DFT results

At the r²SCAN+U, with Eu²⁺ and U = 5 eV level, Eu2H(BO3) in C2/m shows an electronic band gap from Hubbard-corrected r2SCAN with 4f states included of 1.35 eV.
According to r²SCAN+U, with Eu²⁺ and U = 5 eV, Eu2BN2I in C2/m has an electronic band gap from Hubbard-corrected r2SCAN with 4f states included of 1.72 eV.
At the r²SCAN+U, with Gd³⁺ and U = 5 eV level, Y3Gd2P4 in P-3m1 (U: 5, valence: 3) shows an electronic band gap from Hubbard-corrected r2SCAN with 4f states included of 0.00 eV.
At the r²SCAN+U, with Eu²⁺ and U = 5 eV level, rocksalt europium monotelluride shows an electronic band gap from Hubbard-corrected r2SCAN with 4f states included of 0.74 eV.